r²SCAN gives CrMnS4V (space group Cm) a cell volume per atom of 17 Å^3/atom.
r2SCAN+rVV10 gives LiGeBr3 (space group R3c) a cell volume per atom of 28 Å^3/atom.
r²SCAN gives Au2BaGaMg (space group I-4m2) a cell volume per atom of 24 Å^3/atom.
r²SCAN predicts that As2CuLa2O2Zn (space group P-4m2) has a cell volume per atom of 19 Å^3/atom.
r²SCAN predicts that AgAu2Ba8Rh (space group P2/m) has a cell volume per atom of 48 Å^3/atom.
r²SCAN gives NTaTi3 (space group Pm-3m) a cell volume per atom of 14 Å^3/atom.
r²SCAN predicts that AsCu2O4 (space group I41/amd) has a cell volume per atom of 11 Å^3/atom.
r2SCAN+U gives SrCaFeNbO6 (space group F-43m) a cell volume per atom of 12 Å^3/atom.
r²SCAN gives MgPdSc (space group P-62m) a cell volume per atom of 19 Å^3/atom.
r²SCAN gives YScCmSbO7 (space group Imma) a cell volume per atom of 13 Å^3/atom.
r2SCAN+rVV10 gives I6K5Rb (space group C2/m) a cell volume per atom of 44 Å^3/atom.
r2SCAN+rVV10 gives Ba2GeAsP (space group P21/m) a cell volume per atom of 31 Å^3/atom.
r2SCAN+rVV10 predicts that Br2Cl4Cs2Np (space group I4/mmm) has a cell volume per atom of 34 Å^3/atom.
r²SCAN gives Ag2F8SnSr (space group P2/m) a cell volume per atom of 15 Å^3/atom.
r2SCAN+rVV10 predicts that RbLiNpBr6 (space group P-31c) has a cell volume per atom of 36 Å^3/atom.
r2SCAN+rVV10 predicts that La4C2Cl5 (space group Immm) has a cell volume per atom of 24 Å^3/atom.
r2SCAN+rVV10 gives Cs3YU2Se6 (space group C2/m) a cell volume per atom of 33 Å^3/atom.
r²SCAN gives TiVAl2 (space group I4/mmm) a cell volume per atom of 15 Å^3/atom.
r2SCAN+rVV10 predicts that Rb2Cd2SbP (space group P-6m2) has a cell volume per atom of 33 Å^3/atom.
r²SCAN gives Ga5Sr (space group I4/mmm) a cell volume per atom of 21 Å^3/atom.
r2SCAN+U gives FMn2O3 (space group Cmcm) a cell volume per atom of 10 Å^3/atom.
r²SCAN gives Ir5Nb4Sb5 (space group I-4) a cell volume per atom of 21 Å^3/atom.
r2SCAN+U gives BrO2SbV (space group P21/m) a cell volume per atom of 18 Å^3/atom.
r²SCAN gives Y2PtAgAl4 (space group Amm2) a cell volume per atom of 19 Å^3/atom.